When SnGe2STe2 (P-3m1) is calculated with HSE06 (remark: doubtful: it includes the strain energy of another functional's geometry), the formation energy is -0.08 eV/atom.
We ran r2SCAN-L on L10 manganese aluminum and found that its formation energy is -0.38 eV/atom. As measured, MnAl (phase not stated) has a formation enthalpy of -43.4 kJ/mol.
When NaCdPS$_4$ (I-4) is calculated with TPSS (remark: doubtful: it includes the strain energy of another functional's geometry), the formation energy is -0.60 eV/atom.
We ran PBEsol on NaAuS2 (C2/m) and found that its formation energy is -0.51 eV/atom.
We ran PET-MAD-S 1.6 (machine-learned potential) on SrLuF$_5$ (C2/c) and found that its formation energy is -4.38 eV/atom.
When MnZn$_2$ (P4/mmm) is calculated with TM (remark: not the ground state), the formation energy is 0.28 eV/atom.
When In5N2As3 (R3m) is calculated with SCAN+rVV10 (remark: doubtful: it includes the strain energy of another functional's geometry), the formation energy is 0.00 eV/atom.
When Sc$_5$GaP$_6$ (P4/mmm) is calculated with PET-OMAD-S (machine-learned potential), the formation energy is -1.26 eV/atom.
We ran MS0 on Pb$_3$SSe$_2$ (C2/c) (remark: doubtful: it includes the strain energy of another functional's geometry) and found that its formation energy is -0.50 eV/atom.
When ScBiO3 (C2/m) is calculated with r²SCAN, the formation energy is -2.57 eV/atom.
We ran PET-MAD-S 1.6+D3(BJ) (machine-learned potential) on Cd₄SeSTe₂ (No. 39) and found that its formation energy is -0.66 eV/atom.
We ran PBEsol on Pb$_3$ZnTaNbO$_9$ (P3m1) and found that its formation energy is -2.03 eV/atom.
We ran r²SCAN on Ba2Sr2SnS5 (P1) (P1 order with 50% unlike pairs) (remark: doubtful: it includes the strain energy of another functional's geometry) and found that its formation energy is -2.02 eV/atom.
We ran HSE06 on Fe5Zn (Cmmm) (remark: doubtful) and found that its formation energy is 0.00 eV/atom.
When YRh$_2$GaGe (P4/nmm) is calculated with r²SCAN, the formation energy is -0.94 eV/atom.
We ran LDA on C$_{14}$H$_{10}$Ga$_2$Cl$_4$O$_4$ (P-1) (remark: doubtful: it includes the strain energy of another functional's geometry) and found that its formation energy is -0.52 eV/atom.
We ran HSE06 on Ta$_3$WO$_8$ (I4/mmm) and found that its formation energy is -2.08 eV/atom.
We ran r²SCAN on La2Ir4GeSn3 (P-4m2) and found that its formation energy is -0.71 eV/atom.
We ran TM on BeHgPbSe$_4$ (Aem2) (remark: doubtful: it includes the strain energy of another functional's geometry) and found that its formation energy is -0.23 eV/atom.
We ran PBEsol+D3 on BaZnGa$_2$In (I-4m2) (remark: doubtful: it includes the strain energy of another functional's geometry) and found that its formation energy is -0.41 eV/atom.
We ran AM05 on Na2AlH5 (P4/mmm) and found that its formation energy is -0.09 eV/atom.
When Sr$_2$OsRhO$_6$ (R-3) is calculated with mBEEF (remark: doubtful: it includes the strain energy of another functional's geometry), the formation energy is -1.92 eV/atom.
We ran PBEsol on Pb$_5$Sn$_2$Se$_2$Te$_5$ (R3m) and found that its formation energy is -0.39 eV/atom.
We ran PET-OMat-S (machine-learned potential) on TiCo$_6$Ge$_6$ (P6/mmm) and found that its formation energy is -0.29 eV/atom.